First-principles data

Task: estimate the DFT-r2SCAN result for Au incorporated on the C sublattice in 4H-silicon carbide (on the 2b site with 4 Si neighbours at a mean 1.88 Å).
Answer: d_min(Au–Si), q = +3 2.29 Å, off-center displacement of Au (charge state +3) 0.00 Å, d_min(Au–Si), q = +2 2.27 Å, off-center displacement of Au (charge state +2) 0.12 Å, d_min(Au–Si), q = 0 2.22 Å and off-center displacement of Au (charge state 0) 0.12 Å

Task: estimate the scalar-relativistic r2SCAN result for an isolated pair of neutral Ti and Tc atoms (lowest electronic state found, spin-unrestricted) (remark: spin-contaminated, so the true ground state's may differ).
Answer: net number of unpaired spins at a separation of 1.8 Å 1

Q: What does r2SCAN-D4//ωB97X-D3(BJ) give for the gas-phase dissociative electron attachment e⁻ + HfF2(NMe2)2 → HfF(NMe2)2⁻ + F (remark: not checked against measurements)?
A: The thermodynamic threshold (T = 0 K) is 6.67 eV.

Q: What does DFT-PBEsol give for the band of the in-plane vibration of H bonded to three Ru (the lower in wavenumber of 2 such; one mode per cell) at the reacting site after the step H2O → OH* + H* (H2O dissociates at a bond to H) on bare ruthenium (0001) substrate (1.0 nm² cell) (remark: such values missed their lab check in r2SCAN+rVV10; the product may have lower forms)?
A: The harmonic vibrational frequency is 799 cm⁻¹.

Q: What does r2SCAN ΔSCF give for a Zn atom (neighbours O at 1.94, 1.99 and 2.01 Å; H at 1.69 Å; nearest metal Zn at 2.88 Å; 1.69 Å from the defect) at interstitial H (charge -1; as H on metal; nearest metals Zn at 1.7 Å, Zn at 1.9 Å, In at 2.2 Å, Ga at 2.7 Å and Ga at 3.1 Å) in a-InGaZnO₄ cooled at a rate of 3 × 10¹² K/s (remark: not checked against measurements; a learned potential made the glass; usually not the lowest form at this charge; includes a lasting rearrangement of the glass; without the cell's charged background, about 0.2 eV higher per unit of positive charge)?
A: The XPS chemical shift ΔEb of the Zn 2p level relative to its mean in the defect-free film is 0.14 eV.

Task: estimate the r2SCAN+rVV10//rev-vdW-DF2 result for the elementary step MoHO₂Cl* + H* → MoO₂Cl* + H₂* on Mo(110) (remark: the same calculation in rev-vdW-DF2 missed its lab check).
Answer: transition-state energy relative to the separately adsorbed reactants 1.34 eV

Q: What does ωB97X-D3(BJ) give for the transition state of the gas-phase silylation SiH2Cl2 + SiHCl3 → SiHCl2SiCl3 + H2 (singlet path)?
A: The Si-H distance (shorter breaking bond) is 1.69 Å, the Si-H Mayer bond order (shorter breaking bond) is 0.43, the Si-H distance (longer breaking bond) is 1.96 Å, the Si-H Mayer bond order (longer breaking bond) is 0.19, the Si–Si bond-forming distance is 2.56 Å and the MBO(Si–Si) for the bond being formed is 0.63.

Task: estimate the r2SCAN + SOC + Boltzmann transport with a constant mean free path result for hexagonal ZrCo₃B₂ in P6/mmm (r2SCAN structure) (remark: not checked against measurements; the lattice has imaginary phonons at 295 K in one or more functionals).
Answer: orbital magnetoresistance with the field perpendicular to the current (three-axis average, field × mean free path = 100 T nm) 1.6 %, orbital magnetoresistance with the field perpendicular to the current (three-axis average, field × mean free path = 1000 T nm) 41 %, ordinary (orbital) longitudinal magnetoresistance averaged over three axes at a field–mean-free-path product of 100 T nm 0.93 % and ordinary (orbital) longitudinal magnetoresistance averaged over three axes at a field–mean-free-path product of 1000 T nm 18 %